Calculated properties

Calculations on MeOH adsorbed on α-cristobalite SiO2(101) with 4.9 single silanols per nm² (undissociated, 0.61 molecules/nm²) with RPA+rSE@PBEsol//r²SCAN+rVV10 (remark: the same calculation in CCSD(T)-corrected RPA+rSE missed its lab check) yield an adsorption energy (negative if bound) of -0.79 eV.
Calculations on SiI4 adsorbed on tetragonal MoSi2(110) with mixed Mo/Si termination with RPBE//rev-vdW-DF2 (remark: the same calculation in rev-vdW-DF2 missed its lab check) yield an adsorption energy (negative if bound) of -1.49 eV and a formation energy (against HI(g), SiH4(g) and H2(g)) of -3.81 eV.
With RPBE-D3//r²SCAN+rVV10, we obtain for ZnEt2 adsorbed on bare rutile SnO2(110) (undissociated, 0.78 molecules/nm²) (remark: not checked against measurements; the gap nearly closes, so it's sensitive to the cell and method; depends on the slab's thickness; at best metastable, as a reacted form is lower in r2SCAN+rVV10) an adsorption energy (negative if bound) of -1.09 eV.
With RPBE-D3//r²SCAN+rVV10, we obtain for Ta(NtBu)(NEt2)3 adsorbed on fluorinated monoclinic HfO2(-111), with 18.3 F per nm² (coverage 0.57 per nm², intact) (remark: not checked against measurements; the surface is metastable, as it has a lower form; a bond of the surface opens) an adsorption energy (negative if bound) of -1.92 eV.
With RPBE-D3//r²SCAN+rVV10, we obtain for SiMe3Cl adsorbed on bare Si(100), with buckled dimers (p(2×2)) (coverage 0.85 per nm², intact) (remark: the same calculation in r2SCAN+rVV10 missed its lab check; at best metastable, as a reacted form is lower in r2SCAN+rVV10) an adsorption energy (negative if bound) of -0.53 eV.
Calculations on SbMe3 adsorbed on bare Cu(111) (undissociated, 1.14 molecules/nm²) with vdW-DF2 (remark: the same calculation in r2SCAN+rVV10 missed its lab check) yield an adsorption energy (negative if bound) of -0.72 eV.
With vdW-DF2, we obtain for TiBr4/(2×2)-O/Ru(0001) with a quarter monolayer of hcp-site O (undissociated, 0.99 molecules/nm²) (remark: not checked against measurements; partly dissociated, with a bond stretched by over 18%; at best metastable, as a reacted form is lower in r2SCAN+rVV10; a bond of the surface opens) an adsorption energy (negative if bound) of -1.71 eV.
Calculations on H2O on Al/Ni-terminated NiAl(110) with optB88-vdW//rev-vdW-DF2 (remark: the same calculation in rev-vdW-DF2 missed its lab check) yield an adsorption energy (negative if bound) of -0.56 eV.
With RPBE-D3//r²SCAN+rVV10, we obtain for C2H6 adsorbed on NH2/NH3-terminated AlN(0001), 3 NH2 and 1 NH3 per 4 top Al atoms (undissociated, 1.00 molecules/nm²) (remark: not checked against measurements; the slab has an unscreened polarization field) an adsorption energy (negative if bound) of -0.23 eV.
With RPA+rSE@PBEsol//r²SCAN+rVV10, we obtain for SiCl4/hydroxylated bixbyite Y2O3(111), bridging OH density 3.1 nm⁻² (undissociated, 0.52 molecules/nm²) (remark: not checked against measurements; at best metastable, as a reacted form is lower in r2SCAN+rVV10) an adsorption energy (negative if bound) of -1.94 eV.
With RPBE-D3//r²SCAN+rVV10, we obtain for O/β-Si3N4(10-10) (4.5 NH2 nm⁻², 4.5 NH nm⁻²) (adsorbate surface density 0.76 × 10¹⁸ m⁻²) (remark: not checked against measurements; at best metastable, as a reacted form is lower in r2SCAN+rVV10; a bond of the surface opens) an adsorption energy (negative if bound) of -2.78 eV and an adsorption energy (against half a free O2 molecule) of 0.11 eV.
Calculations on SiCl2 adsorbed on Si-terminated MnP-type RhSi(011) (axes b < a < c) with r²SCAN+rVV10//rev-vdW-DF2 (remark: the same calculation in rev-vdW-DF2 missed its lab check) yield an adsorption energy (negative if bound) of -3.11 eV and a formation energy (against HCl(g), SiH4(g) and H2(g)) of -3.02 eV.
Calculations on CH2NH adsorption on Ru/Si-terminated CsCl-type RuSi(110) with r²SCAN+rVV10//rev-vdW-DF2 (remark: the same calculation in rev-vdW-DF2 missed its lab check) yield an adsorption energy (negative if bound) of -1.39 eV and a formation energy (against CH4(g), NH3(g) and H2(g)) of 1.29 eV.
With RPA@PBEsol//r²SCAN+rVV10, we obtain for acetylacetone (enol) adsorbed on amorphous Al2O3 with 7.2 OH per nm² (undissociated, 0.90 molecules/nm²) (remark: not checked against measurements; one small patch, and a learned potential made the glass; the surface is metastable, as it has a lower form) an adsorption energy (negative if bound) of -1.11 eV.
With optB88-vdW//rev-vdW-DF2, we obtain for atomic I adsorbed on Si-terminated Mo3Si(110) precovered with 8.9 Si per nm² (A = 1.35 nm²) (remark: the same calculation in rev-vdW-DF2 missed its lab check on clean surfaces) an adsorption energy (negative if bound) of -2.50 eV and a change in adsorption energy from the clean surface (positive if weaker) of 0.05 eV.
With HSE06-D3//r²SCAN+rVV10, we obtain for adsorbed SiBr4 on hydroxylated anatase-TiO2(001), 4.7 terminal OH/nm² (undissociated, 0.78 molecules/nm²) (remark: not checked against measurements; the real surface's reconstruction is left out) an adsorption energy (negative if bound) of -0.82 eV.